[RPBE] isolated Zn adatom on clean Ta-terminated θ-TaN(0001), non-reacted adsorption configuration (remark: the same calculation in r2SCAN+rVV10 missed its lab check): energy released on adsorbing a free atom from vacuum (positive if exothermic) = 1.40 eV
[RPBE] single Sn adatom on bare CoSi2(111), ending in a Si-Co-Si trilayer, non-reacted adsorption configuration (remark: the same calculation in r2SCAN+rVV10 missed its lab check): energy released on adsorbing a free atom from vacuum (positive if exothermic) = 3.86 eV
[r2SCAN+rVV10] adsorbed In monomer on ML 1T-PtSe2, non-reacted adsorption configuration (remark: this method missed its lab check): energy released on adsorbing a free atom from vacuum (positive if exothermic) = 1.82 eV
[HSE06+D3(BJ)//r2SCAN+rVV10] a single In adatom on bare rutile TiO2(110), unreacted with the surface (remark: the same calculation in r2SCAN+rVV10 missed its lab check; the program warned about an electronic state; depends on the slab's thickness): energy released on adsorbing a free atom from vacuum (positive if exothermic) = 2.39 eV